First-principles data

antipolar Pbca phase of Hf0.5Zr0.5O2 with Y substituted on 6.25% of the cation sites and 1.56% of the O sites vacant for charge compensation, Hf15Zr15Y2O63 SQS supercell, one configuration, matched to the polar phase's (111) plane at -2% biaxial strain, own lowest-energy orientation by PBEsol (remark: not checked against measurements) → shortest lattice parameter of the pseudocubic cell 4.988 angstrom, intermediate-length cell edge in the pseudocubic setting 5.053 angstrom, longest pseudocubic lattice parameter 5.206 angstrom
free-standing ZrO2 slab (parent phase: polar orthorhombic Pca21, orientation: (100), cation layers: 6), unpassivated film, in-plane lattice biaxially strained by +1.5%, c is the polar axis by PBEsol on r2SCAN+rVV10 geometries (remark: not checked against measurements) → bulk energy difference ΔE (equally strained parent crystal minus unstrained monoclinic P21/c) 77.9 meV per cation
amorphous InGaZnO4 with a low mass density of 5.24 g cm⁻³, Zn atom (bonded to 4 O; 2.37 Å from the defect) at interstitial H (charge -1; as a hydroxyl; nearest metals Zn at 2.4 Å, Zn at 2.4 Å, Ga at 2.7 Å, In at 3.0 Å and Zn at 3.4 Å) by r2SCAN (remark: such values missed their lab check; a learned potential made the glass; metals trap two of the electrons, and in HSE06 such forms are almost never as stable as charge +1; includes a lasting rearrangement of the glass) → nuclear quadrupole coupling constant C_Q of ⁶⁷Zn 14.1 MHz, electric-field-gradient (EFG) asymmetry η 0.21
loss of one H atom from adsorbed CH3CHCH3 to the Co/Si-terminated CoSi(100) surface, leaving CH3CCH3* and H* by r2SCAN+rVV10//rev-vdW-DF2 (remark: the same calculation in rev-vdW-DF2 missed its lab check; the slab's lower magnetic state isn't used) → activation energy (E_a) relative to the adsorbed reactant state 0.56 eV
NH2-covered α-cristobalite SiO2(101) (coverage 4.9 nm⁻²), reaction N-H* + SiH3(NiPr2) → N-SiH3* + HNiPr2 (first ligand exchange), 1.63 nm² supercell by transition-state theory on rev-vdW-DF2//r2SCAN+rVV10 (remark: r2SCAN+rVV10 missed its lab check on barriers; the surface is metastable, as it has a lower form) → log10 k for the surface reaction of the adsorbed reactant (k in s⁻¹, 100 °C) -3.6, log10 k for the surface reaction of the adsorbed reactant (k in s⁻¹, 200 °C) -0.4, log10 k for the surface reaction of the adsorbed reactant (k in s⁻¹, 300 °C) 1.7, log10 k for the surface reaction of the adsorbed reactant (k in s⁻¹, 400 °C) 3.2
Si2 adsorbed on Mo(321) by RPBE//rev-vdW-DF2 (remark: the same calculation in rev-vdW-DF2 missed its lab check; an adsorbate's atoms are at most weakly bonded to each other) → E_f (vs. SiH4(g), H2(g)) -2.89 eV
amorphous HfO2 with 6.7 OH per nm², reaction [C5H7O2]* + Hf(MeCp)2Me(OMe) → Me* + [C5H7O2]Hf(MeCp)2(OMe)* (Hf(MeCp)2Me(OMe) = methoxo(methyl)bis(methylcyclopentadienyl)hafnium) at a full inhibitor layer of acetylacetone (enol) (bound by Hacac + OH* → C5H7O2* + H2O; 3.3 per nm²), less one molecule per cell,, 1.19 nm² cell by ωB97M-V//r2SCAN+rVV10 (remark: not checked against measurements; one patch of a glass that a learned potential made) → transition-state energy referenced to the reactants at infinite separation 1.51 eV, energy barrier with respect to the adsorbed state 2.49 eV
the gas-phase dissociative electron attachment e⁻ + SiF4(NHMe2) → SiF3(NHMe2)⁻ (as loosely held pieces) + F by PBE0-D3(BJ)//ωB97X-D3(BJ) (remark: not checked against measurements) → thermodynamic threshold (T = 0 K) 4.64 eV